| crystal | space group | system | theory | remark | result |
|---|---|---|---|---|---|
| zinc-blende gallium arsenide | F-43m | complex of Si incorporated on the Ga sublattice and a missing As atom, total spin moment of 0 μB in the 0 charge state and 1 μB in the -1 charge state | HISS | the same atoms are lower as another defect; such barriers missed their lab check, and real ones can be far lower | classical electron-capture energy barrier from the crossing of the configuration-coordinate curves, initial charge 0 0.02 eV; Marcus barrier height for electron trapping at the defect with charge 0 0.01 eV |
| Hf(NEtMe)4 adsorbed on α-cristobalite SiO2(101) with 2.4 OSiMe3 and 2.4 OH per nm² | - | non-dissociative adsorption, θ = 0.61 nm⁻² | r2SCAN+rVV10 | not checked against measurements; one of several forms of this termination | adsorption energy (negative if bound) -0.72 eV |
| dangling bond on an N atom bonded to three Ga, near SiO2/polar-Al0.25Ga0.75N interfaces | - | 1.0 Å into the Al0.25Ga0.75N from interface 2, the N face, (000-1), of Al0.25Ga0.75N against SiO2, total charge 0, reaction: N• + H2 → N-H + H | HSE06 + transition-state theory with a kT/h prefactor | one path at one site in one model; not checked against measurements | common logarithm of the forward rate coefficient in s⁻¹, with zero-point correction, at 125 °C 9.2; common logarithm of the forward rate coefficient in s⁻¹, with zero-point correction, at 400 °C 10.9; log10 of the reverse-reaction rate per second with zero-point vibrational energy correction, 125 °C 1.3; log10 of the reverse-reaction rate per second with zero-point vibrational energy correction, 400 °C 6.3 |
| the reaction CF3C(O)O* → CF3CO* + O* on Ir(211) | - | - | RPBE//rev-vdW-DF2 | not checked against measurements | surface reaction energy ΔE, each adsorbate in its own cell -0.03 eV |
| monoclinic hafnium oxide | P21/c | missing Hf atom, in the q = -4 charge state | r2SCAN | such values missed their lab check | initial-state chemical shift of the oxygen 1s binding energy for one atom 3.6 Å from the centre of the defect, referenced to the perfect lattice -0.81 eV; initial-state chemical shift of the oxygen 1s binding energy for one atom 3.7 Å from the centre of the defect, referenced to the perfect lattice -0.77 eV |
| gas-phase reaction Ti(OMe)3(OiPr) → TiH(OMe)3 + Me2CO | - | - | CCSD(T)//PBE0-D3(BJ) | not checked against measurements; the saddle lies below the separated products | H_TS − H_reactants at 298 K, single step 188.7 kJ/mol |
| β-silicon nitride | - | complex of Al incorporated on the Si sublattice and C incorporated on the Si sublattice, charge 0, C1 symmetry, local vibrational mode: the 3rd highest of 3, mostly of atoms other than the defect's C, in a phonon gap | HSE06 at r2SCAN's lattice | its lab check passed, but had no case like this; may lie within the host's longitudinal optical band | harmonic vibrational frequency 766 cm⁻¹ |
| O at the (10-13)[1-210] symmetric tilt grain boundary of hcp Ru | - | one impurity atom per 0.67 nm² | r2SCAN | this method missed its lab check | solute trapping energy at the most stable trap site relative to an interstitial site in bulk Ru, negative if trapped -1.08 eV |
| H-transfer step from adsorbed CH3CH2CHC to the Ni(111) surface, CH3CH2CHC* → CH3CHCHC* + H* | - | - | optB88-vdW//rev-vdW-DF2 | not checked against measurements | surface reaction energy ΔE, each adsorbate in its own cell 0.16 eV |
| protonolysis reaction Co(CH2CHCH2)(CO)3(g) + CH3OH(g) → Co(CH3O)(CO)3(g) + CH3CHCH2(g) | - | - | PBE0-D3(BJ)//ωB97X-D3(BJ) | the same calculation in ωB97M-V missed its lab check on activation energies | ΔH‡(298 K) relative to separated reactants on the singlet surface 89.6 kJ/mol |
| gaseous RhMe2 | - | name: dimethylrhodium | ωB97M-V//ωB97X-D3(BJ) | not checked against measurements | ionization energy without geometry relaxation 8.08 eV; VEA 0.73 eV; adiabatic electron affinity (AEA) 0.83 eV; vertical detachment energy (VDE) of the anion 0.80 eV |
| amorphous multicomponent oxide with In, Ga and Zn cations in a mole ratio of 5:1:6 | - | In atom (bonded to 6 O at 2.08 to 2.46 Å), defect-free, melt-quenched sample 4 | r2SCAN | such values missed their lab check, which had only other elements; a learned potential made the glass | QCC C_Q for In-115 -164 MHz; quadrupolar asymmetry parameter η_Q 0.53 |